First-principles data

At the DD-RSH-CAM level, an interstitial phosphorus atom (P<sub>i</sub>) in CuAu-ordered Ga<sub>0.5</sub>Al<sub>0.5</sub>As (chemically ordered alloy) (remark: a lower state may be missing; a further charge may be stable; this method missed its lab check) shows a most positive stable charge of 1 e and a lowest stable charge state q of -1 e.